Q: What does r²SCAN with HSE06 band edges give for I on Ge's site in diamond-cubic Ge in Fd-3m (remark: a charge may not be stable; this method missed its lab check)?
A: The maximum stable charge state, q_max is 2 e.

Task: estimate the r²SCAN ΔSCF on r²SCAN+rVV10 geometries result for a C atom (bonded to 3 H and N, and to Ru of the surface; one of 2 alike) of intact adsorbed Ta(NMe2)5 on clean Ru(0001) (surface coverage 0.99 nm⁻²) (remark: not checked against measurements; at best metastable, as a reacted form is lower).
Answer: shift in carbon 1s binding energy from that of carbon bonded to 3 H and N in gaseous pentakis(dimethylamino)tantalum, after addition of the adsorbate-free surface's work function -0.39 eV, initial-state part of the C 1s shift (relative to C bonded to 3 H and N in gaseous Ta(NMe2)5, after adding the adsorbate-free surface's work function) 2.32 eV and final-state (screening) part of the C 1s shift (relative to C bonded to 3 H and N in gaseous Ta(NMe2)5, after adding the adsorbate-free surface's work function) -2.71 eV

Q: What does r²SCAN ΔSCF on r²SCAN+rVV10 geometries give for a C atom (in C8H20HfN2; bonded to 3 H and C; one of 4 alike) of the adsorbed product of the step O-H* + O-Hf(NEt2)3* → (O)2Hf(NEt2)2* + HNEt2 (earlier: Hf(NEt2)4 binds at O-H and loses NEt2 as HNEt2) on hydroxylated monoclinic HfO2(-111) surface (2.3 terminal OH/nm², 2.3 bridging OH/nm²) (surface coverage 0.76 nm⁻²) (remark: its lab check passed, but had no case like this; the product may have lower forms)?
A: The C 1s core-electron binding energy (CEBE) from the adsorbate-free substrate's vacuum level on a scale anchored to one measured line is 289.80 eV.

Task: estimate the r²SCAN-D4//ωB97X-D3(BJ) result for the gas-phase ion-pair formation e⁻ + HfCl3(OEt) → HfCl3⁻ + OEt⁺ (rearranged) + e⁻ (remark: not checked against measurements).
Answer: 0 K thermochemical limit for the reaction 10.52 eV

Task: estimate the PBEsol on HSE06 geometries result for mercury replacing gallium in InGaZnO4 in #10 (Ga and Zn ordered in rows, charge 0, spin 1/2, about Cs symmetry, nucleus: Hg with 5 O at 2.09 to 2.21 Å, part of the defect, 2.18 Å from the atom with the most spin) (remark: the isotropic part lacks core polarization).
Answer: isotropic ¹⁹⁹Hg hyperfine coupling a -663 MHz and axial ¹⁹⁹Hg hyperfine coupling b (A∥ = a + 2b) 115 MHz

Q: What does harmonic transition-state theory on rev-vdW-DF2 give for dissociation of adsorbed N2 into 2 adsorbed N atoms on Ni/Si-terminated NiSi(111) (remark: this method missed its lab check on barriers)?
A: The log10 of the forward rate constant in s⁻¹ at 200 °C is 2.1, the log10 of the forward rate constant in s⁻¹ at 300 °C is 4.1, the log10 of the forward rate constant in s⁻¹ at 400 °C is 5.5, the base-10 logarithm of the per-site reverse rate constant in s⁻¹ at 300 °C and unit coverages is -6.0 and the log10 of the reaction probability per gas-surface collision at 300 °C is -10.7.

Q: What does r²SCAN on HSE06 geometries give for a vacancy–hydrogen defect pair (Va_Ga–H_i) in hexagonal GaN (charge -1, spin 1/2, about C1 symmetry, nucleus: N with 3 Ga at 1.93 to 1.94 Å, with the most spin) (remark: in a test radical the isotropic part was over 25% off the all-electron value)?
A: The ¹⁴N isotropic hyperfine coupling constant is 57.7 MHz and the ¹⁴N dipolar HFCC A_dip (A∥ = A_iso + 2A_dip) is 35.9 MHz.

Q: What does transition-state theory on r²SCAN+rVV10 give for the reaction Ru(tmm)(CO)3 → Ru(tmm)(CO)2* + CO* (Ru(tmm)(CO)3 = tricarbonyl(trimethylenemethane)ruthenium) at a full inhibitor layer of acetylacetone (enol) (bound by Hacac → C5H7O2* + ½ H2; 3.4 per nm²) on clean TiN(100) (in-plane cell area 1.78 nm², pressure of the gas 10 Pa) (remark: not checked against measurements; from a constrained structure, not a true saddle; its electronic state is in doubt; the final products' energy is unknown; with estimated vibrations)?
A: The log10 of the net rate per site in s⁻¹ at 150 °C, ignoring competing reactions is -35.0, the log10 of the net rate per site in s⁻¹ at 250 °C, ignoring competing reactions is -28.8 and the log10 of the net rate per site in s⁻¹ at 350 °C, ignoring competing reactions is -24.5.

Task: estimate the r²SCAN+rVV10 result for Ti_2 supported on Si(100)(2×1)-H, two H per dimer (one on each dimer atom) (putative global minimum, including any reaction with the surface) (remark: this method missed its lab check; it reacts with the surface, and a lower structure may well be missing).
Answer: formation energy per atom relative to the bulk metal 1.26 eV and average binding energy per atom of the supported cluster, free-atom reference (positive = bound) 3.62 eV

Task: estimate the PBEsol ΔSCF on HSE06 geometries result for a C atom (bonded to 1 C at 1.64 Å and 3 Si at 1.90 to 1.93 Å; 2.6 Å from the defect's centre; 1.3 Å into the 4H-SiC from the interface at the Si face (0001) of 4H-SiC) at a regular C-C bond with added H (charge +1; 0.2 Å into the 4H-SiC from the interface at the Si face (0001) of 4H-SiC) in a stack of 4H-SiC/SiO2 heterostructure formed on the polar faces (model no. 4) (remark: atoms' shifts narrowly missed their lab check; one small model of the interface; the passivant doesn't stay bonded at the defect).
Answer: C 1s core-level shift relative to the mean binding energy inside defect-free 4H-SiC 0.98 eV, initial-state component of the C 1s binding-energy shift, referenced to the average peak position inside pristine 4H-SiC 0.87 eV and core-hole screening component of the carbon 1s XPS shift from the mean peak position inside the 4H-SiC without the defect 0.11 eV

Task: estimate the ωB97M-V//PBE0-D3(BJ) result for the gas-phase reaction La(nPr)3 → LaH(nPr)2 + propene (remark: not checked against measurements).
Answer: heat of reaction at 298 K (ΔH, negative if exothermic) 110.5 kJ/mol, ΔG_rxn at 298 K and 1 bar 54 kJ/mol, ΔG_rxn at 500 K and 1 bar 14 kJ/mol and ΔG_rxn at 700 K and 1 bar -27 kJ/mol

Task: estimate the RPBE result for the bcc tungsten (110) junction with a 7-atomic-plane N-terminated rock-salt TiN(111) liner (bottom-to-top order, commensurate at 10:9:10 surface unit cells, ≤1.3% strain, close-packed directions aligned) (remark: the same calculation in r2SCAN missed its lab check; an idealized interface).
Answer: interfacial adhesion energy of the top W on TiN 3.72 J m⁻²

Task: estimate the r²SCAN+rVV10 result for antipolar o-Hf0.5Zr0.5O2 (Pbca) with 3.12% Ca cation substitution compensated by 1.56% vacancies on the O sublattice (coherent with the (111) plane of the polar phase at -1% biaxial strain, in its own most stable orientation, one SQS supercell (Zr16Hf15CaO63)) (remark: not checked against measurements).
Answer: shortest edge length of the pseudo-cubic unit cell 5.009 Å, intermediate pseudocubic lattice parameter 5.071 Å and max(a_pc, b_pc, c_pc) 5.231 Å

Q: What does scalar-relativistic CCSD(T) give for a pair of neutral Cr and Mn atoms in vacuum (lowest-lying state found, central collision (b = 0), energy in the centre-of-mass frame) (remark: not checked against measurements; less sure, as one determinant describes the pair poorly)?
A: The closest-approach distance at 3 eV is 1.486 Å and the closest-approach distance at 10 eV is 1.268 Å.

Q: What does optB88-vdW//rev-vdW-DF2 give for the reaction SiH4* → SiH3* + H* on Ni-terminated δ-Ni2Si(100) (axes b < a < c) precovered with 1.9 (EtCp) per nm² (slab cell with a surface area of 1.57 nm²) (remark: not checked against measurements; it may split as it lands)?
A: The energy of reaction with all species adsorbed separately is 0.12 eV.

Q: What does RPBE give for Rh in Fm-3m (in tension along [210], other stresses relaxed) (remark: not checked against measurements)?
A: The engineering strain corresponding to the ideal tensile strength is 10 %.

Task: estimate the B3LYP-D4/C-PCM result for the second intermediate in the aqueous cleavage of the Si-O bond of SiF3-OAs(OH)2 (a cluster model of arsenic-doped oxide) by acid hydrolysis with H3O⁺ (3 further explicit waters, etchant at 1 mol/L, associative path; at this point: adduct).
Answer: Si–O_LG distance (LG: leaving group) 1.671 Å

Q: What does r²SCAN give for Ga-on-Hf substitutional defect near the amorphous HfO2/amorphous InGaZn4O7 heterointerface (distance to interface 1 = 6.1 Å, in a-HfO2, O coordination number 7) (remark: one site in one model; shallow levels aren't counted; includes a wider rearrangement of the stack)?
A: The equilibrium trap charge state with E_F at E_v of a-InGaZn4O7 is 1 e and the equilibrium charge state at E_F = E_C in a-InGaZn4O7 is -1 e.

Q: What does PBEsol + Landauer transport give for the fcc Cu(111) / D022 Al3V(112) junction (listed from the bottom up, matched at 19:4 surface cells, strained by up to 2%, each crystal's close-packed rows turned from the last one's by 23°) (remark: the same calculation in r2SCAN missed its lab check on sharp joins of pure metals; an idealized interface; sensitive to the cell, as the crystal has few channels; its magnetic state is unsure)?
A: The RA product is 9.16 fΩ m², the mean probability of electron backscattering into the lower Cu for incidence from that side is 93.7 %, the mean electron reflection probability, upper Al3V side is 34.5 % and the ballistic Landauer conductance per unit area is 0.07001 ×10¹⁵ S/m².

Q: What does r²SCAN+rVV10 give for ZrO2:Ti (Pca2₁, Ti on 6.25% of cation sites) (one Zr30Ti2O64 quasi-random supercell as a single-domain (001) film, equibiaxial strain of 0%, Voigt axes set with 1 on the long axis and 3 on the polarization vector counted from the fluorite structure) (remark: not checked against measurements)?
A: The C44 is 83 GPa, the C55 is 77 GPa and the C66 is 120 GPa.

Q: What does r²SCAN-D4/SMD//B3LYP-D4 with no outer waters and a literature proton hydration energy give for the acid ionization [Zr(O2)(OH)2(H2O)2](aq) ⇌ H⁺(aq) + [Zr(O2)(OH)3(H2O)]⁻(aq) (ligand, in any protonation state: peroxide) (remark: the same calculation in ωB97M-V/SMD missed its lab check; the method's mean absolute error on like measurements is 4.0 log units)?
A: The acidity constant pK_a at 25 °C is 7.3.

Q: What does r²SCAN+rVV10 give for Hf0.5Zr0.5O2:Ga (Pca2₁, 6.25% cation-site substitution, 1.56% of O sites vacant for charge balance) (one Hf15Zr15Ga2O63 quasi-random supercell as a single-domain (001) film, equibiaxial strain of +1%, Voigt axes set with 1 on the long axis and 3 on the polarization vector counted from the fluorite structure) (remark: not checked against measurements)?
A: The d33,f along the film normal is -4.08 pm/V.

Task: estimate the LAK with a full core hole on r²SCAN geometries result for an O atom (neighbours Ga at 1.85 Å (which has 4 O), In at 2.12 Å (4 O), In at 2.17 Å (6 O)) in a-In-Ga-O (cation ratio In:Ga = 3:1) (defect-free quenched configuration #2, spectral broadening 1 eV, measured ZnO peak used as the energy calibration standard) (remark: such values missed their lab check; a learned potential made the glass).
Answer: oxygen K-edge photoabsorption onset (defined by σ reaching 0.25 Mb) 531.87 eV, centroid energy of the O K-edge absorption spectrum between 528 and 548 eV 537.87 eV, O K-edge XAS peak position (1st of 3 peaks) 533.4 eV, O K-edge NEXAFS peak energy (2nd peak out of 3) 535.4 eV and position of the 3rd of 3 oxygen K-edge X-ray absorption peaks 540.1 eV

Q: What does r²SCAN give for SrPb in #63 (relaxed using the r2SCAN functional, c the shortest axis and b the longest)?
A: The ballistic conductance per unit area across the (111) plane is 0.229 ×10¹⁵ S/m².

Q: What does r²SCAN on r²SCAN+rVV10 geometries give for a surface Mo atom (bonded to H and 10 Mo; level with the adsorbate-free surface's top heavy atom; one of 3 alike) beside reacted HBr (split into Br (on Mo) and H (on Mo)) on clean Mo(110) (surface coverage 0.89 nm⁻²) (remark: other products may be lower)?
A: The ground-state Bader charge of Mo is 0.08 e and the final-state Bader charge of Mo, including the core-hole charge is -0.35 e.

Task: estimate the RPBE on rescaled r²SCAN geometries result for interstitial fluorine in Ag in #225 (P_HF = P_H2 = 1 bar, solid solution only, compounds not considered) (remark: not checked against measurements).
Answer: base-10 logarithm of the solid solubility of fluorine at 100 °C in atoms per matrix atom -28.7, base-10 logarithm of the solid solubility of fluorine at 400 °C in atoms per matrix atom -17.9 and base-10 logarithm of the solid solubility of fluorine at 800 °C in atoms per matrix atom -12.8

Q: What does ωB97M-V//ωB97X-D3(BJ) give for the gas-phase dissociative electron attachment e⁻ + La(iPrCp)2 → La(iPrCp)⁻ + iPrCp (remark: not checked against measurements)?
A: The 0 K thermochemical limit for the reaction is 3.72 eV.

Q: What does HSE06 on r²SCAN geometries give for an O atom (neighbours Ga at 1.81 Å (which has 4 O), Ga at 1.87 Å (5 O), Zn at 2.13 Å (4 O); 2.39 Å from the defect) at interstitial H (charge 0; as H on metal; nearest metals Zn at 1.8 Å, Zn at 1.9 Å, Zn at 2.8 Å, Zn at 3.1 Å and Ga at 3.3 Å) in a-Ga-Zn-O (cation ratio Ga:Zn = 2:1) (remark: a learned potential made the glass; this form is never the stable one in HSE06)?
A: The s contribution to the local spin moment in the PAW sphere is 0.005 electrons and the p-projected spin density integrated over the atomic PAW sphere is 0.047 electrons.

Q: What does PBEsol give for the A step (close-packed, with a square microfacet) on the (111) surface of CoSi2 (fluorite structure, unreconstructed, terrace ending in a whole Si-Co-Si layer, one layer high, from the vicinal (335) surface with terraces 11.9 Å wide, second lowest-energy edge termination in PBEsol at midway chemical potentials, whose least coordinated atom is Si with 5 neighbours, stoichiometric, for the Si atom with 9 neighbours within 2.76 Å)?
A: The atomic shift from the bulk-truncated position perpendicular to the vicinal plane (positive toward the vacuum) is -0.01 Å and the average bond length change relative to bulk is -0.8 %.

Task: estimate the rev-vdW-DF2//r²SCAN+rVV10 result for HfCl4 adsorbed on a full inhibitor layer of ethanol (bound by EtOH → C2H5O* + ½ H2; 6.7 per nm²) on clean W(110) (in-plane cell area 1.48 nm²) (remark: not checked against measurements).
Answer: ΔE_ads for the molecularly adsorbed state (negative = stable) -0.38 eV

Task: estimate the transition-state theory on ωB97M-V//r²SCAN+rVV10 with a CCSD(T) cluster correction result for the reaction O-H* + O-AlMeCl* → (O)2AlCl* + CH4 (later ligand exchange; following O-H* + AlMe2Cl → O-AlMeCl* + CH4; the grafted Al is bonded to one O and one OH of the surface) on OH-covered a-SiO2 with 4.1 OH nm⁻² (in-plane supercell area 1.45 nm²) (remark: r2SCAN+rVV10 missed its lab check on barriers; one patch of a glass that a learned potential made).
Answer: log10 of k in 1/s for the activated step at a temperature of 100 °C -5.6, log10 of k in 1/s for the activated step at a temperature of 200 °C -1.6, log10 of k in 1/s for the activated step at a temperature of 300 °C 0.9 and log10 of k in 1/s for the activated step at a temperature of 400 °C 2.7

Task: estimate the r²SCAN result for NiAl in Pm-3m (in hydrostatic tension).
Answer: volumetric strain at 0.8% mean normal strain 2.4 %, volumetric strain at 2% mean normal strain 6.1 %, volumetric strain at 4% mean normal strain 12.5 %, volumetric strain at 6% mean normal strain 19.1 % and volumetric strain at 8% mean normal strain 26.0 %